Calculated properties

Crystal & Space group & Functional & Calculated smallest direct band-gap energy E$_g$,dir [eV] \\
\hline
Rb3MnH5 & I4/mcm & r2SCAN+rVV10 & 2.72 \\